LAK on r2SCAN geometries predicts that an In atom (bonded to 6 O at 2.16 to 2.32 Å) in amorphous In-Ga-Zn-O (In:Ga:Zn = 4:1:1) (defect-free quenched configuration #4) (remark: such values missed their lab check, which had only other elements; a learned potential made the glass) has a ¹¹⁵In quadrupolar coupling constant C_Q of -169 MHz.